- cubic intermetallic LiAl₂ (Fm3̄m): DFT-HSE06 formation energy 0.21 eV/atom
- orthorhombic TaVAsP (Imm2): rSCAN formation energy -0.78 eV/atom
- trigonal magnesium cadmium mercury sulfide (Mg₃Cd₂HgS₆) (P3m1): PET-OMat-S (machine-learned potential) formation energy -0.94 eV/atom
- rhombohedral GaAl₃PSb₃ (R3m): OFR2 formation energy -0.22 eV/atom